1. monoclinic LuGaNb2O8 (Cm): vdW-DF-cx (remark: doubtful: it includes the strain energy of another functional's geometry) mixing energy relative to GaNbO4 and LuNbO4 in the C2/m structure 37.82 meV atom⁻¹